| crystal | symmetry | case | functional | work function [eV] | measured |
|---|---|---|---|---|---|
| δ′-NbN | P63/mmc | (10-10) surface, 10.1 Å film | r2SCAN | 4.0 | NbN (phase not stated): work function 3.92 eV |